Computed values

When SnNb₃S₇Se (#156) is calculated with r²SCAN, the DOS near EF (about ±0.4 eV) is 0.569 states/eV per atom.

We ran WC on TiCoS2 (P-31m) and found that its DOS near EF (about ±0.4 eV) is 0.927 states/eV per atom, its spin polarisation of the electronic states near the Fermi level is -2.06 % and its highest spin moment of any atom is 1.665 Bohr magnetons.

When Al₂Ni (#71) is calculated with r²SCAN, the DOS near EF (about ±0.4 eV) is 0.319 states/eV per atom and the highest zone-center phonon frequency of the computed cell is 421.2 cm-1.

We ran HSE06+D3(BJ) on ZrHf₂S₂Te₂Se₂ (#12) and found that its DOS near EF (about ±0.4 eV) is 0.105 states/eV per atom.

We ran r2SCAN+rVV10 on TaBaO₃ (#65) (in the SrTaO₃ lattice) and found that its DOS near EF (about ±0.4 eV) is 0.216 states/eV per atom.

When SnCu₁₀Ge (#12) (at 1.5 GPa) is calculated with HSE06, the DOS near EF (about ±0.4 eV) is 0.218 states/eV per atom.

When Cu₂Mg₂Eu₃P₄ (#164) is calculated with LDA, the DOS near EF (about ±0.4 eV) is 1.807 states/eV per atom, the spin polarisation of the electronic states near the Fermi level is 94.75 % and the highest spin moment of any atom is 6.675 Bohr magnetons.

We ran PBEsol on Al₃W₈B (#89) and found that its DOS near EF (about ±0.4 eV) is 0.650 states/eV per atom, its G_VRH is 120.0 GPa, its Hill-averaged Young's modulus is 312.0 GPa, its highest zone-center phonon frequency of the computed cell is 573.2 cm-1, its mixing energy relative to W₂B and W₂Al in the I4/mcm structure is 42.81 meV/atom and its VRH Poisson's ratio is 0.300.

We ran HSE06 on Pt9CdIn2 (P-3m1) and found that its DOS near EF (about ±0.4 eV) is 0.594 states/eV per atom, its highest zone-center phonon frequency of the computed cell is 187.4 cm-1 and its mixing energy relative to Pt₃In and Pt₃Cd in the Pm3̄m structure is 0.133 meV/atom.

We ran HISS on NiBa₂ (#166) and found that its DOS near EF (about ±0.4 eV) is 0.541 states/eV per atom.

We ran PBEsol on Ir₃Ru₂NiSc₆ (#12) (remark: doubtful: it relaxed to a cell whose proportions differ from the given one's by over 8%) and found that its DOS near EF (about ±0.4 eV) is 0.348 states/eV per atom, its G_VRH is 77.63 GPa, its Hill-averaged Young's modulus is 201.3 GPa, its highest zone-center phonon frequency of the computed cell is 296.2 cm-1, its mixing energy relative to Sc₂RuIr and Sc₂NiIr in the P4/mmm structure is -19.96 meV/atom and its VRH Poisson's ratio is 0.297.

When La₃P₂Se (#12) is calculated with r²SCAN, the DOS near EF (about ±0.4 eV) is 0.299 states/eV per atom and the highest zone-center phonon frequency of the computed cell is 273.3 cm-1.